compound & space group & theory & mean density of states in a window of roughly ±0.4 eV centred on EF [states/eV per atom] \\
\hline
tetragonal BaMgCu & P4/nmm & rVV10 & 0.742 \\